Hg2PbMgTe4 (I-42m) | DFT-r2SCAN | wavenumber of the lowest-lying optical phonon at the Brillouin zone centre (negative if imaginary): 10.12 cm-1
Cu4P2O9 (Pnma), on the lattice of Ni4P2O9 | MACE-MPA-0 (machine-learned potential) | wavenumber of the lowest-lying optical phonon at the Brillouin zone centre (negative if imaginary): -29.52 cm-1
AlCu4Ni2 (R3m) | EAM (force field) | wavenumber of the lowest-lying optical phonon at the Brillouin zone centre (negative if imaginary): 38.12 cm-1
Ru4MoTi5 (P4/mmm) | MACE-MPA-0 (machine-learned potential) | wavenumber of the lowest-lying optical phonon at the Brillouin zone centre (negative if imaginary): 60.51 cm-1
NiIr6Ru (P4/mmm) | DFT-PBEsol | wavenumber of the lowest-lying optical phonon at the Brillouin zone centre (negative if imaginary): 110.8 cm-1
CaSbNO2 (I4/mcm) | PET-OMat-S (machine-learned potential) | wavenumber of the lowest-lying optical phonon at the Brillouin zone centre (negative if imaginary): -190.4 cm-1
Mg2FeH6 (Fm-3m) | DFT-PBEsol | wavenumber of the lowest-lying optical phonon at the Brillouin zone centre (negative if imaginary): 222.1 cm-1
Zn2AgBa (R-3m) | DFT-HSE06 | wavenumber of the lowest-lying optical phonon at the Brillouin zone centre (negative if imaginary): 44.42 cm-1